Computed values

[r2SCAN-D4//ωB97X-D3(BJ)] dissociative ionization of gaseous Hf(SH) to Hf + SH⁺ + 2 e⁻ by electron impact (remark: not checked against measurements; an atom's spin-orbit lowering may be too small; the neutral has a lower form): thermochemical threshold energy at 0 K = 14.20 eV
[PBEsol + transition-state theory with r2SCAN vibrations] HfAl (#63), Hf(i) defect (remark: the same calculation in r2SCAN missed its lab check on diffusion in compounds; its lowest form is Hf on Al's site plus Al interstitial; a lower path may exist): log10 of the defect's own diffusion coefficient in cm²/s at 300 °C (along b) = -16.3
[HSE] diamond cubic Si (Fd-3m), Se on Si's site next to a vacancy of Si, net spin 1 μB at charge +1 and 2 μB at charge 0 (remark: the spin is unsure): mass-weighted displacement ΔQ between the charge states (+1/0) = 3.61 amu^½ Å, largest displacement of an atom between the charge states (+1/0) = 0.28 Å
[HSE06 on r2SCAN+rVV10 geometries] polar orthorhombic (Pca21) ZrO2 with Ce on 6.25% of the cation sites, (111) film, biaxial strain ε = +2%, one Zr30Ce2O64 quasirandom cell, lowest-lying unconstrained +P to −P path found, 32 f.u.: calculated band gap (at the transition state) = 4.1 eV
[r2SCAN with half a core hole] InGaZnO4 in the amorphous state, O atom (neighbours Ga at 1.85 Å (which has 4 O), Zn at 2.11 Å (4 O), Zn at 2.14 Å (4 O), In at 2.17 Å (6 O)), quenched structure 2, no defects, broadening of 1 eV, energy axis shifted so the ZnO peak matches experiment (remark: not checked against measurements; a learned potential made the glass): peak cross-section of the O K-edge absorption (1st of 3 peaks) = 1.19 Mb, peak cross-section of the O K-edge absorption (2nd of 3 peaks) = 1.18 Mb, peak cross-section of the O K-edge absorption (3rd of 3 peaks) = 1.10 Mb
[r²SCAN] an extra Si atom in amorphous TaN, relaxed from the largest voids, mean over sites (remark: a learned potential made the glass): Bader charge of Si (at the easiest hop's saddle) = 0.74 e, Bader volume of Si (at the easiest hop's saddle) = 13.0 Å³, magnetic moment of Si (at the easiest hop's saddle) = 0.0 μB, distance from Si to its nearest atom (at the easiest hop's saddle) = 1.84 Å
[r2SCAN+rVV10] O-covered Mo(110) (0.50 ML, threefold sites, 2×1), Cl atom (bonded to Hf, and to Mo of the surface) of intact adsorbed HfCl4, surface coverage 0.89 nm⁻² (remark: at best metastable, as a reacted form is lower): bond length Cl-Hf = 2.48 Å, bond length Cl-Mo (to the surface) = 2.65 Å, height above the adsorbate-free surface's top heavy atom = 1.4 Å
[HSE] iron-doped tetragonal ZrO2 (space group P42/nmc) with Fe on 18.8% of its cation sites and compensating vacancies on 4.69% of its O sites, stress-free, Zr26Fe6O61 SQS supercell, one configuration (remark: not checked against measurements; the tetragonal cell is distorted, and is tetragonal only on average): calculated band gap (counting any defect levels) = 3.5 eV